Formula; Case; Functional; Mean length of the stretching bonds [Å]; Cartesian force constant between the bond's two atoms (along the bond) [eV/Å²]; Share of the named motion in the band [%]
hydroxylated α-cristobalite SiO2(101) (single silanols, 4.9 OH/nm²); "band of the Si-O stretch of OH bonded to Si (mixed with the bend of OH bonded to Si; motion of the slab's own bonds; 5 modes per cell) at the reacting site before the step O-H* + Ru(EtCp)(dmpd) → O-Ru(EtCp)* + Hdmpd (dmpd = 2,4-dimethylpentadienyl), 1.6 nm² cell"; r²SCAN+rVV10; 1.630; 26.4; 51